Computed values

formula & case & functional & remark & result \\
\hline
(10$\bar{1}$0) surface of GaN with one NH$_{2}$ group bound to each outermost gallium atom and one hydrogen atom to each outermost nitrogen atom & O atom (bonded to N and Ga of the surface; accepting an H bond from N) of reacted atomic O (turned into H2NO (with NH2 from the slab, on Ga)), coverage 1.01 per nm² & r2SCAN on r2SCAN+rVV10 geometries & other products may be lower & ground-state QTAIM charge of O -0.84 e; Bader charge of O with the core hole (hole charge included) -0.47 e; screening electrons gained by the adsorbate with the core hole (Bader count, which overstates charge transfer) 0.63 \\
α-cristobalite SiO2(101) with 2.4 OSiMe3 and 2.4 OH per nm² & Si atom (in a molecule with no bond to the surface; bonded to 3 O and C) of intact adsorbed (3-aminopropyl)triethoxysilane, coverage 0.61 per nm² & r2SCAN ΔSCF on r2SCAN+rVV10 geometries & not checked against measurements; one of several forms of this termination & core-level Si 2p3/2 binding-energy shift (relative to Si bonded to 3 O and C in gaseous APTES) -0.34 eV; initial-state part of the Si 2p3/2 shift (relative to Si bonded to 3 O and C in gaseous APTES) 0.29 eV; final-state (screening) part of the Si 2p3/2 shift (relative to Si bonded to 3 O and C in gaseous APTES) -0.63 eV \\
the second transition state in the aqueous cleavage of the Y-O bond of Y(OH)2(H2O)-OSi(OH)3 (a cluster model of a silicate of Y) by HF & 3 further explicit waters, etchant at 1 mol/L, a path on which the metal first binds the new group; at this point: Y-O breaks & ωB97M-V/SMD//B3LYP-D4 & - & Wiberg index of the scissile Y–O bond to the leaving group 0.08; partial charge on the central Y from IAO population analysis 1.49 e; IAO-derived partial atomic charge on the O being displaced -1.05 e \\
C diffusion along the Σ7 (21-30)[0001] symmetric tilt grain boundary in hcp Ru & - & RPBE & the same calculation in r2SCAN missed its lab check & C interstitial migration barrier along [0001] 0.68 eV; C interstitial migration barrier along [4$\bar{5}$10] 1.68 eV \\
a-In-Ga-O (cation ratio In:Ga = 1:2) & O atom (neighbours Ga at 1.85 Å (which has 4 O), Ga at 1.87 Å (4 O), Ga at 2.01 Å (5 O); 1.96 Å from the defect) at an O vacancy with one H 3.4 Å away (charge +1; as H on metal; the missing O was bonded to 1 In and 3 Ga; the metals nearest to the vacant site are Ga at 1.8 Å, Ga at 2.0 Å, Ga at 2.2 Å, In at 2.7 Å and Ga at 3.3 Å) & r2SCAN ΔSCF & not checked against measurements; a learned potential made the glass; without the cell's charged background, about 0.2 eV higher per unit of positive charge & O 1s core-level binding energy shift relative to the O average in the defect-free film 0.70 eV \\
amorphous phase of In-Ga-Zn-O with 2:1:2 cation stoichiometry & O atom (neighbours Ga at 1.88 Å (which has 4 O), Zn at 1.92 Å (3 O), In at 2.06 Å (4 O); 2.83 Å from the defect) at an O vacancy (charge +2; the missing O was bonded to 2 In and 1 Zn; nearest metals In at 2.2 Å, In at 2.3 Å, Zn at 2.5 Å, Zn at 2.9 Å and Ga at 3.5 Å) & HSE06 on r2SCAN geometries & such values missed their lab check; a learned potential made the glass & ¹⁷O NMR quadrupolar coupling parameter C_Q 6.36 MHz; quadrupolar asymmetry 0.37 \\
Cl-adsorbed ZrN(100) (θ = 19.1 Cl/nm², initially adsorbate-free surface) & removal of one surface atom as Zr(g), 0.84 nm² cell & RPBE//r2SCAN+rVV10 & not checked against measurements; a rebuilt layer, which a real surface needn't reach; an upper bound; its electronic state is in doubt; the slab may be too thin & lowest removal energy found among the sites, with any ligands supplied by the surface 10.46 eV \\
theta-Al$_{2}$O$_{3}$ & hafnium-hafnium pair (Hf$_{\mathrm{Al}}$–Hf$_{\mathrm{Al}}$), charge +1, spin 1/2, on the Al site with 6 O at a mean 1.93 Å and the Al site with 6 O at a mean 1.93 Å, about Cs symmetry, nucleus: O with 1 Al at 1.74 Å and 2 Hf at 2.07 Å, 2.07 Å from the atom with the most spin & DD-PBE0 on HSE06 geometries & - & isotropic ¹⁷O hyperfine constant A$_{iso}$ 2.56 MHz; A$_{dip}$(¹⁷O) (A∥ = A$_{iso}$ + 2A_dip) -8.21 MHz; nuclear quadrupole coupling constant of ¹⁷O -1.49 MHz; spin density integrated over the atom's Voronoi cell 0.084 electrons \\
cation-codoped polar orthorhombic HfO$_{2}$ containing Sr (6.25% of cation sites) and Mo (6.25% of cation sites) & stress-free, one quasi-random Hf28Sr2Mo2O64 cell, uniform polarization reversal through the tetragonal structure & DFT (LDA) & the same calculation in r2SCAN+rVV10 missed its lab check; real films switch at far lower fields & E$_{c}$,int from the path's maximum slope, forward direction 8.6 MV/cm; ideal coercive field from the steepest point of the switching energy profile, backward 11.5 MV/cm \\
amorphous In-Zn oxide (In:Zn = 1:2) & O atom (bonded to 4 Zn; 3.13 Å from the defect) at an O vacancy holding one H (charge +1; as H on metal; the missing O was bonded to 1 In and 3 Zn; nearest metals Zn at 1.7 Å, In at 1.9 Å, Zn at 2.2 Å, Zn at 2.7 Å and In at 3.3 Å) & HSE06 on r2SCAN geometries & such values missed their lab check; a learned potential made the glass; the sign means little, as η is near 1 & ¹⁷O NMR quadrupolar coupling parameter C_Q 2.46 MHz \\
gas-phase conversion of Sn(OH)$_{2}$Cl$_{2}$ to Sn(OH)$_{3}$Cl via protonolysis by H$_{2}$O with release of HCl & - & ωB97M-V//ωB97X-D3(BJ) & - & Eckart tunneling coefficient of the highest-lying transition state at 100 °C 1; Eckart tunneling coefficient of the highest-lying transition state at 200 °C 1; Eckart tunneling coefficient of the highest-lying transition state at 300 °C 1; Eckart tunneling coefficient of the highest-lying transition state at 400 °C 1 \\
Hf monomer on Au(111) & - & transition-state theory on RPBE with r2SCAN+rVV10's prefactor & the same calculation in r2SCAN+rVV10 missed its lab check on barriers; the adatom is metastable, as it's lower once it enters or rearranges the surface; only a scale, as the barrier is under 3 kT & single-path hopping rate in the most favourable direction at 25 °C 3.7e+11 s⁻¹; single-path hopping rate in the most favourable direction at 100 °C 5.5e+11 s⁻¹; single-path hopping rate in the most favourable direction at 250 °C 8.7e+11 s⁻¹; single-path hopping rate in the most favourable direction at 400 °C 1.1e+12 s⁻¹ \\